Task: estimate the PBEsol result for CoSi2P3 (Imm2, orthorhombic).
Answer: cell volume per atom 16.8 Å3/atom

Task: estimate the r²SCAN+rVV10 result for SnNbSe4 (C2/m, monoclinic).
Answer: cell volume per atom 22.9 Å3/atom

Task: estimate the r2SCAN result for W3Ni (P-1).
Answer: cell volume per atom 14.5 Å3/atom

Q: What does r2SCAN give for Li2IrTeSe5 (P-1, triclinic)?
A: The cell volume per atom is 22.0 Å3/atom.